Simulation summary

We ran DD-RSH-CAM on Bi on Al's site in ScAl7N8 (Cm) (an ordered alloy, on the 2a site with 4 N neighbours at a mean 1.91 Å) and found that its nearest-neighbour distance d_NN of Bi (neighbour: N), charge +2 is 2.05 Å, its off-center displacement of Bi (charge state +2) is 0.03 Å, its nearest-neighbour distance d_NN of Bi (neighbour: N), charge +1 is 2.13 Å, its off-center displacement of Bi (charge state +1) is 0.06 Å, its nearest-neighbour distance d_NN of Bi (neighbour: N), charge 0 is 2.19 Å and its off-center displacement of Bi (charge state 0) is 0.04 Å.
When an N vacancy near the interface of Al2SiO5 on GaN(0001) (6.1 Å into the GaN from interface 2, the N face, (000-1), of GaN against Al2SiO5, at a site bonded to 4 Ga) is calculated with HSE06 hybrid DFT (remark: one site in one model), the total spin magnetic moment (q = +1) is 0.00 μ_B and the minimum gallium–gallium separation across the vacancy in the +1 charge state is 3.03 Å.